Compound	Symmetry	Case	Functional	Remark	Result
Au$_4$CuSn	Cmmm, no. 65	-	DFT-PBEsol	without LO-TO splitting	top zone-centre optical mode 158 cm⁻¹
CuLuO$_2$	P6$_3$/mmc, no. 194	on the lattice of YCuO2	TPSSh	-	calculated band gap 3.3 eV
Ag$_2$Bi$_2$K$_3$Rb	Pm, no. 6	-	PET-OMat-S+D3(BJ) (machine-learned potential)	-	Hill shear modulus 9.40 GPa; aggregate Young's modulus Y (VRH) 23.71 GPa; Poisson's ratio ν$_H$ in the Hill approximation 0.262; longitudinal wave velocity of the polycrystalline aggregate 2.441 km/s; transverse sound velocity v$_t$ of the polycrystalline aggregate 1.387 km/s; θ$_D$^el 139.6 K
Al$_4$GaSb$_5$	I$\bar{4}$, no. 82	-	PET-MAD-S 1.6 (machine-learned potential)	-	Hill shear modulus 26.36 GPa; aggregate Young's modulus Y (VRH) 67.36 GPa; elastic stiffness c11 79.96 GPa; elastic stiffness c12 32.52 GPa; elastic stiffness c13 39.11 GPa; elastic stiffness c33 73.39 GPa
La4Ga2Si3Ge3	C2	-	DFT-PBEsol	without LO-TO splitting	top zone-centre optical mode 413 cm⁻¹
CoMo$_2$Ti$_3$	P4/mmm, no. 123	-	DFT-PBEsol	-	transverse sound velocity v$_t$ of the polycrystalline aggregate 2.264 km/s; θ$_D$^el 313.5 K
AgScSnO4	I-4	-	SevenNet-0 (machine-learned potential)	-	mean atomic volume 19 Å³ per atom
HfNi$_4$Sb$_4$TiZr	I$\bar{4}$, no. 82	-	DFT-r2SCAN	-	formation energy per atom -0.7 eV per atom
Hg3ZnS4	I-42m	-	GAM	-	lowest zone-centre optic mode frequency (negative when imaginary) 29.73 cm⁻¹
Au$_4$BiIn$_4$Sb$_3$	P$\bar{4}$3m, no. 215	on the lattice of In4Ni4BiSb3	DFT-r2SCAN	-	mean density of states in a window of roughly ±0.4 eV centred on E$_F$ 0.427 states/eV per atom
Hf$_2$SSe$_5$V	P3m1, no. 156	-	PBEsol+SOC	-	mean density of states in a window of roughly ±0.2 eV centred on E$_F$ 0.277 states/eV per atom; largest local magnetic moment (spin contribution) 1.248 μ_B; largest single-atom μ$_{orb}$ (magnitude) 0.016 μ_B
MoZn$_4$	Im$\bar{3}$m, no. 229	-	DFT-PBEsol	without LO-TO splitting	top zone-centre optical mode 287 cm⁻¹